DFT results

* a Σ5(210) grain boundary in Cu, second form, with C in hole 2 and O for its roomy atom: PET-MAD (a learned potential) ΔE_seg per defect -0.7 eV, EGB 0.272 J/m², excess volume per unit grain boundary area 0.857 Å
* a Σ27(552) grain boundary in Mo with S for its roomy atom and S for its tight atom: PET-MAD (a learned potential) ΔE_seg per defect -1.81 eV, EGB 0.388 J/m², excess volume per unit grain boundary area 1.06 Å